Simulation summary

gaseous CHBr2⁻, singlet, anion of: dibromomethyl radical by ωB97X-D3(BJ) → zero-point vibrational energy (ZPVE) 0.388 eV
gaseous SiH2, name: silylene by ωB97X-D3(BJ) → zero-point vibrational energy (ZPVE) 0.323 eV
gaseous TiCpBr2, name: dibromo(cyclopentadienyl)titanium by ωB97X-D3(BJ) → zero-point vibrational energy (ZPVE) 2.380 eV
gaseous GaMe(AsH3)⁺, doublet, cation of: (arsine)(methyl)gallium by ωB97X-D3(BJ) → zero-point vibrational energy (ZPVE) 1.639 eV
gaseous Rh(hfac)(CO), name: carbonyl(hexafluoroacetylacetonato)rhodium by ωB97X-D3(BJ) → zero-point vibrational energy (ZPVE) 2.094 eV
gaseous BMe2(NMe3), name: dimethyl(trimethylamine)boron by ωB97X-D3(BJ) → zero-point vibrational energy (ZPVE) 5.501 eV
gaseous SiMe2I, name: iododimethylsilicon by ωB97X-D3(BJ) → zero-point vibrational energy (ZPVE) 2.038 eV
gaseous InCl(NH3)⁻, doublet, in loosely held pieces, anion of: amminechloroindium by ωB97X-D3(BJ) → zero-point vibrational energy (ZPVE) 1.007 eV, ω_min (harmonic) 72 cm⁻¹, highest harmonic vibrational frequency 3601 cm⁻¹
gaseous styrene by ωB97X-D3(BJ) → zero-point vibrational energy (ZPVE) 3.671 eV
gaseous TeOF2⁻, doublet, anion of: difluorooxotellurium by ωB97X-D3(BJ) → zero-point vibrational energy (ZPVE) 0.141 eV
gaseous InMe2(NMe3)⁻, singlet, anion of: dimethyl(trimethylamine)indium by ωB97X-D3(BJ) → zero-point vibrational energy (ZPVE) 5.167 eV
gaseous SnMe(NH2)2⁺, singlet, cation of: diamido(methyl)tin by ωB97X-D3(BJ) → zero-point vibrational energy (ZPVE) 2.391 eV
gaseous Al(EtCp)⁺, doublet, cation of: (ethylcyclopentadienyl)aluminium by ωB97X-D3(BJ) → zero-point vibrational energy (ZPVE) 3.872 eV
gaseous VOCl2, name: dichlorooxovanadium by ωB97X-D3(BJ) → zero-point vibrational energy (ZPVE) 0.156 eV
gaseous WS⁻, quartet, anion of: tungsten monosulfide by ωB97X-D3(BJ) (remark: a ground state's spin is unsure) → zero-point vibrational energy (ZPVE) 0.031 eV, harmonic vibrational frequency 504 cm⁻¹
gaseous MgCl(OMe), name: chloro(methoxo)magnesium by ωB97X-D3(BJ) → zero-point vibrational energy (ZPVE) 1.165 eV, ω_min (harmonic) 68 cm⁻¹, highest harmonic vibrational frequency 3053 cm⁻¹
gaseous Ni(EtCp), name: (ethylcyclopentadienyl)nickel by ωB97X-D3(BJ) → zero-point vibrational energy (ZPVE) 3.802 eV
gaseous MoBr(CO)2, name: bromodicarbonylmolybdenum by ωB97X-D3(BJ) (remark: a ground state's spin is unsure) → zero-point vibrational energy (ZPVE) 0.450 eV, ω_min (harmonic) 36 cm⁻¹, highest harmonic vibrational frequency 2128 cm⁻¹
gaseous SeO(OH)2⁻, doublet, in loosely held pieces, anion of: dihydroxooxoselenium by ωB97X-D3(BJ) → zero-point vibrational energy (ZPVE) 0.822 eV, ω_min (harmonic) 58 cm⁻¹, highest harmonic vibrational frequency 3690 cm⁻¹
gaseous AlCpH2⁺, doublet, cation of: (cyclopentadienyl)dihydridoaluminium by ωB97X-D3(BJ) → zero-point vibrational energy (ZPVE) 2.614 eV
gaseous Ta(OEt)5⁺, doublet, cation of: pentaethoxotantalum by ωB97X-D3(BJ) → zero-point vibrational energy (ZPVE) 9.567 eV
gaseous HfEt(NMe2), name: (dimethylamido)(ethyl)hafnium by ωB97X-D3(BJ) → zero-point vibrational energy (ZPVE) 3.954 eV
gaseous OsMe3⁺, triplet, cation of: trimethylosmium by ωB97X-D3(BJ) → zero-point vibrational energy (ZPVE) 2.898 eV
gaseous HfH2Cl⁻, singlet, anion of: chlorodihydridohafnium by ωB97X-D3(BJ) → zero-point vibrational energy (ZPVE) 0.228 eV
gaseous MgF2⁻, doublet, anion of: magnesium difluoride by ωB97X-D3(BJ) → zero-point vibrational energy (ZPVE) 0.084 eV
gaseous ZrH2, name: zirconium dihydride by ωB97X-D3(BJ) → zero-point vibrational energy (ZPVE) 0.238 eV
gaseous TaF3, name: tantalum trifluoride by ωB97X-D3(BJ) → zero-point vibrational energy (ZPVE) 0.162 eV
gaseous Si(NHSiMe3)⁻, triplet, anion of: (trimethylsilylamido)silicon by ωB97X-D3(BJ) (remark: a ground state's spin is unsure) → zero-point vibrational energy (ZPVE) 3.423 eV
gaseous W(PH3), name: (phosphine)tungsten by ωB97X-D3(BJ) (remark: a ground state's spin is unsure; the neutral has a lower form) → zero-point vibrational energy (ZPVE) 0.730 eV, ω_min (harmonic) 292 cm⁻¹, highest harmonic vibrational frequency 2468 cm⁻¹
gaseous AlBr3(NCMe), name: (acetonitrile)tribromoaluminium by ωB97X-D3(BJ) → zero-point vibrational energy (ZPVE) 1.400 eV
gaseous IrCl(CO)2⁺, doublet, cation of: dicarbonylchloroiridium by ωB97X-D3(BJ) → zero-point vibrational energy (ZPVE) 0.498 eV, ω_min (harmonic) 70 cm⁻¹, highest harmonic vibrational frequency 2303 cm⁻¹
gaseous MoO2Cl2(SMe2)⁻, doublet, anion of: dichloro(dimethyl sulfide)dioxomolybdenum by ωB97X-D3(BJ) → zero-point vibrational energy (ZPVE) 2.361 eV